Computed values

crystal & space group & theory & result \\
\hline
Sb & Im-3m & r2SCAN+rVV10 & imaginary part of the interband dielectric function at 3 eV 7.8; imaginary part of the interband dielectric function at 5 eV 4.0 \\
MoNi$_2$Zn & P4/mmm & r2SCAN & volume 12.2 Å3/atom \\